a-InGaZnO (In:Ga:Zn = 1:2:1), Zn atom (neighbours O at 1.93, 1.93 and 2.08 Å; nearest metal Ga at 2.81 Å; 2.14 Å from the defect) at an O vacancy with one H 2.0 Å away (charge 0; as H on metal; the missing O was bonded to 2 Ga and 1 Zn; the metals nearest to the vacant site are Ga at 1.6 Å, Zn at 2.1 Å, Ga at 2.3 Å, Ga at 3.1 Å and Zn at 3.1 Å)
functional: DFT (r2SCAN)
remark: not checked against measurements; a learned potential made the glass; the isotropic part lacks core polarization; this form is never the stable one in HSE06
isotropic ⁶⁷Zn hyperfine coupling constant: 225 MHz
⁶⁷Zn hyperfine tensor eigenvalue closest to zero: 213 MHz
⁶⁷Zn hyperfine tensor eigenvalue of second-largest magnitude: 217 MHz
largest-magnitude principal value of the ⁶⁷Zn hyperfine tensor: 244 MHz